Simulation summary

* bare, distorted (100) surface of cubic TaN, Mo atom (bonded to 5 Cl, and to N and 2 Ta of the surface) of intact adsorbed MoCl5, 0.65 nm⁻² coverage: PBEsol ΔSCF on r2SCAN+rVV10 geometries (remark: its lab check passed, but had no case like this; the thin slab distorts; the surface is metastable, as it has a lower form; may be in another magnetic state; the slab is probably too thin, so it may be 0.4 eV off; its calibration, in a metal, may not carry over; less sure for a transition metal in a compound) Mo 3d5/2 binding energy (referenced to the Fermi level, calibrated to one measured line) 228.32 eV
* pristine molybdenum (110) substrate, surface Mo atom (bonded to 10 Mo, and to 2 C and Ni of the adsorbate; 0.2 Å above the adsorbate-free surface's top heavy atom; one of 3 alike) beside intact adsorbed NiCp2, 0.89 nm⁻² coverage: RPBE ΔSCF on r2SCAN+rVV10 geometries (remark: its lab check passed, but had no case like this; partly dissociated, with a bond stretched by over 18%; at best metastable, as a reacted form is lower) Mo 3d5/2 binding energy (referenced to the Fermi level, calibrated to one measured line) 227.82 eV, EB(Mo 3d5/2) − EB(substrate Mo 3d5/2) -0.07 eV